Computed values

r²SCAN+rVV10 predicts that a lone Ta ad-atom on Nb(100) (remark: this method missed its lab check on metal adatoms) has an adsorption energy referenced to the isolated gas-phase atom (negative if bound) of -7.404 eV. HSE06+D3(BJ)//r²SCAN+rVV10 gives a Mg monomer on bare AlN(10-10) (remark: the same calculation in r2SCAN+rVV10 missed its lab check on metal adatoms) an adsorption energy referenced to the isolated gas-phase atom (negative if bound) of -1.557 eV. PBEsol predicts that a single Co adatom on two layers of pseudomorphic Pd on Ru(0001) (remark: the same calculation in r2SCAN+rVV10 missed its lab check on metal adatoms; the added element's arrangement is assumed) has an adsorption energy referenced to the isolated gas-phase atom (negative if bound) of -3.883 eV. PBEsol gives a single Hf adatom on bare β-Si3N4(0001) (remark: the same calculation in r2SCAN+rVV10 missed its lab check on metal adatoms; the adatom is metastable, as it's lower once it enters or rearranges the surface; the surface is metastable, as it has a lower form) an adsorption energy referenced to the isolated gas-phase atom (negative if bound) of -8.746 eV. PBEsol gives a single Cu adatom on Mo(211) (remark: the same calculation in r2SCAN+rVV10 missed its lab check on metal adatoms) an adsorption energy referenced to the isolated gas-phase atom (negative if bound) of -4.171 eV. r²SCAN+rVV10 gives Ru/Ir(111) (single Ru adatom, 0.25 ML Cl) (remark: this method missed its lab check on metal adatoms; a lower site may have been missed; the adatom is metastable, as it's lower once it enters or rearranges the surface; the slab's magnetism may be an artefact; the added element's arrangement is assumed) an adsorption energy referenced to the isolated gas-phase atom (negative if bound) of -5.801 eV. RPBE gives a lone Cu atom adsorbed on Al(111) with both in-plane lattice constants expanded by 3% (remark: the same calculation in r2SCAN+rVV10 missed its lab check on metal adatoms) an adsorption energy referenced to the isolated gas-phase atom (negative if bound) of -2.527 eV. rev-vdW-DF2 gives a single Hf adatom on monolayer 1T-SnS2 (remark: the same calculation in r2SCAN+rVV10 missed its lab check on metal adatoms) an adsorption energy referenced to the isolated gas-phase atom (negative if bound) of -6.992 eV.